Calculated properties

compound	system	functional	remark	result
an N dangling bond (backed by three Ga) near the interface of Si3N4 on the polar faces of GaN	0.8 Å into the GaN from interface 2, the N face, (000-1), of GaN against Si3N4, total charge 0, reaction: N• + H2 → N-H + H	r2SCAN+rVV10	one path at one site in one model; the released atom ends up bonded, not free; the reactants have a lower arrangement; not checked against measurements	energy of the initial state relative to the neutral dangling bond alone and H2 in the gas 0.23 eV
a Ge dangling bond (backed by two Ge and one Si) near the interface of SiO2 on relaxed Si0.25Ge0.75(001)	0.5 Å into the Si0.25Ge0.75 from interface 2, total charge 0, reaction: Ge• + H2 → Ge-H + H	HISS	one path at one site in one model; the released atom ends up bonded, not free; the reactants have a lower arrangement; the same calculation in HSE06 missed its lab check	energy of the initial state relative to the neutral dangling bond alone and H2 in the gas 0.70 eV
a C dangling bond (backed by three Si) near the interface of SiO2 on the polar faces of 4H-SiC (model 4)	0.8 Å into the 4H-SiC from interface 2, the C face, (000-1), of 4H-SiC against SiO2, total charge 0, reaction: C• + H2 → C-H + H	LC-ωPBE	one path at one site in one model; the same calculation in HSE06 missed its lab check	energy of the initial state relative to the neutral dangling bond alone and H2 in the gas 0.72 eV; energy of the transition state relative to the neutral dangling bond alone and H2 in the gas 0.88 eV; reaction energy from separated reactants to separated products 0.06 eV
near-interface Si dangling bond with two Si and one Ge back-bonds in the HfO2/SiO2/Si-strained Si0.5Ge0.5(001) stack	0.6 Å into the Si0.5Ge0.5 from interface 4, the lower (001) face of Si0.5Ge0.5 against SiO2, total charge 0, reaction: Si• + H2 → Si-H + H	RPBE	one path at one site in one model; the released atom ends up bonded, not free; the same calculation in HSE06 missed its lab check	energy of the initial state relative to the neutral dangling bond alone and H2 in the gas 0.62 eV; energy of the transition state relative to the neutral dangling bond alone and H2 in the gas 1.69 eV; reaction energy from separated reactants to separated products 1.52 eV
two-Si-backed N dangling-bond trap near Si3N4 on polar-face Al0.25Ga0.75N	5.5 Å into the amorphous Si3N4 from interface 1, the metal face, (0001), of Al0.25Ga0.75N against Si3N4, total charge 0, reaction: N• + H2 → N-H + H	LC-ωPBE	one path at one site in one model; an end point may not be fully relaxed; not checked against measurements	energy of the initial state relative to the neutral dangling bond alone and H2 in the gas 1.10 eV; reaction energy from separated reactants to separated products -0.46 eV
near-interface Si dangling bond with three O back-bonds at SiO2/Si(111)	4.8 Å into the amorphous SiO2 from interface 2, total charge 0, reaction: Si• + H2 → Si-H + H	HISS	one path at one site in one model; the same calculation in HSE06 missed its lab check	energy of the initial state relative to the neutral dangling bond alone and H2 in the gas 0.16 eV; energy of the transition state relative to the neutral dangling bond alone and H2 in the gas 0.54 eV; energy of the final state relative to the neutral dangling bond alone and H2 in the gas 0.23 eV; reaction energy from separated reactants to separated products 0.19 eV
near-interface Ge dangling bond (back bonds: 2 Ge, 1 O) in GeO2 on Ge(001)	0.9 Å into the Ge from interface 1, total charge 0, reaction: Ge• + H2 → Ge-H + H	LC-ωPBE	one path at one site in one model; the released atom ends up bonded, not free; not checked against measurements	energy of the initial state relative to the neutral dangling bond alone and H2 in the gas 0.38 eV; energy of the transition state relative to the neutral dangling bond alone and H2 in the gas 1.58 eV; reaction energy from separated reactants to separated products 1.35 eV
a Ge dangling bond (backed by two Ge and one O) near the interface of Al2O3 on Ge(001)	0.3 Å into the Ge from interface 2, the lower (001) face of Ge against Al2O3, total charge 0, reaction: Ge• + H2 → Ge-H + H	r2SCAN meta-GGA	one path at one site in one model; the released atom ends up bonded, not free; an end point may not be fully relaxed; the path dips below its start; not checked against measurements	energy of the initial state relative to the neutral dangling bond alone and H2 in the gas 0.31 eV
a Si dangling bond (backed by two Si and one O) near the interface of Al2O3 on Si(001)	0.6 Å into the Si from interface 2, the lower (001) face of Si against Al2O3, total charge 0, reaction: Si• + H2 → Si-H + H	RPBE	one path at one site in one model; the released atom ends up bonded, not free; the same calculation in HSE06 missed its lab check	energy of the initial state relative to the neutral dangling bond alone and H2 in the gas 0.42 eV; energy of the transition state relative to the neutral dangling bond alone and H2 in the gas 1.22 eV; reaction energy from separated reactants to separated products 1.30 eV
Si-centred dangling bond with mixed Si₂Ge back-bonding near SiO2 on Si-strained Si0.75Ge0.25(110)	0.8 Å into the Si0.75Ge0.25 from interface 2, total charge 0, reaction: Si• + H2 → Si-H + H	LC-ωPBE	one path at one site in one model; the released atom ends up bonded, not free; the same calculation in HSE06 missed its lab check	energy of the initial state relative to the neutral dangling bond alone and H2 in the gas 0.23 eV; energy of the transition state relative to the neutral dangling bond alone and H2 in the gas 1.49 eV; energy of the final state relative to the neutral dangling bond alone and H2 in the gas 0.94 eV; reaction energy from separated reactants to separated products 1.06 eV
•N=Si2 center near the interface of Si3N4 on Si(001)	0.4 Å into the Si from interface 1, total charge 0, reaction: N• + H2 → N-H + H	r2SCAN meta-GGA	one path at one site in one model; the released atom ends up bonded, not free; the reactants have a lower arrangement; not checked against measurements	energy of the initial state relative to the neutral dangling bond alone and H2 in the gas 0.76 eV
dangling bond on a silicon atom with two nitrogen and one oxygen nearest neighbors, in the vicinity of the Si2N2O/Si(001) interface	3.5 Å into the amorphous Si2N2O from interface 1, total charge 0, reaction: Si• + H2 → Si-H + H	r2SCAN+rVV10	one path at one site in one model; not checked against measurements	energy of the initial state relative to the neutral dangling bond alone and H2 in the gas 0.48 eV; energy of the transition state relative to the neutral dangling bond alone and H2 in the gas 0.72 eV; energy of the final state relative to the neutral dangling bond alone and H2 in the gas 0.63 eV; reaction energy from separated reactants to separated products 0.56 eV